Computed values

| compound | symmetry | case | method | remark | result |
|---|---|---|---|---|---|
| Ag2CdGeSe2Te2 | C2, No. 5 | - | DFT (LDA) | - | lowest ω_opt(Γ) (< 0 if imaginary) 30.08 cm^-1 |
| 1T-PdSe2 | - | +2% uniaxial strain along [0001], other dimensions held | DFT (LDA) | - | lowest ω_opt(Γ) (< 0 if imaginary) 119.3 cm^-1 |
| Hg7S3SeTe3 | R3m | - | DFT-PBEsol | - | lowest ω_opt(Γ) (< 0 if imaginary) 12.45 cm^-1 |
| NaO2Cl | Cmcm, No. 63 | - | DFT-PBEsol | doubtful: two programs disagree under PBEsol | lowest ω_opt(Γ) (< 0 if imaginary) -74.70 cm^-1 |
| TiAs2S6 | R3, No. 146 | +1.5% biaxial strain in the (0001) plane, other dimensions held | PET-OMAD-S+D3(BJ) (machine-learned potential) | - | lowest ω_opt(Γ) (< 0 if imaginary) 72.02 cm^-1 |
| Ga5N4P | Imm2, No. 44 | - | GFN1-xTB (tight binding) | - | lowest ω_opt(Γ) (< 0 if imaginary) 74.30 cm^-1 |
| inverse Heusler Mn2CoSi | F-43m, No. 216 | - | hybrid DFT (HSE06) | doubtful | lowest ω_opt(Γ) (< 0 if imaginary) 164.9 cm^-1 |
| ZnN6 | C2, No. 5 | - | DFT (r2SCAN) | - | lowest ω_opt(Γ) (< 0 if imaginary) 54.88 cm^-1; mean electronic dielectric constant ε∞ 2.924; directionally averaged long-wavelength refractive index 1.710 |
| CdHfO3 | R-3 | +1.6% biaxial strain in the (10-10) plane | DFT (r2SCAN) | - | lowest ω_opt(Γ) (< 0 if imaginary) 100.2 cm^-1 |
| Co3Ag2Cu | C2/m, No. 12 | - | DFT-PBEsol | - | lowest ω_opt(Γ) (< 0 if imaginary) 96.31 cm^-1 |
| AuAg3 | I4/mmm, No. 139 | - | DFT (r2SCAN) | - | lowest ω_opt(Γ) (< 0 if imaginary) 90.85 cm^-1 |
| MgThBr6 | C2/m, No. 12 | - | rVV10 | - | lowest ω_opt(Γ) (< 0 if imaginary) 37.49 cm^-1 |